Computed values

PBEsol predicts that Cu2YbBaSe2F2 in P4mm, no. 99 (remark: doubtful: the pseudopotential, basis or grid may have caused an error) has a mean bond length between the Yb site and its 4 nearest neighbours of 2.275 Å.